{"compound": "CuV5O12", "space_group": "C2/m", "method": "HSE06 hybrid DFT", "computed lowest direct bandgap [eV]": 1.23}
{"compound": "Sr3GaN3", "space_group": "P63/m", "experiment": "density 4.616 g/cm³ (hexagonal, 235 K, X-ray density)", "method": "HSEsol", "computed lowest direct bandgap [eV]": 1.55, "computed Eg^SOC [eV]": 1.45, "density [g/cc]": 4.79, "E_compound − E_competing phases [meV per atom]": -18}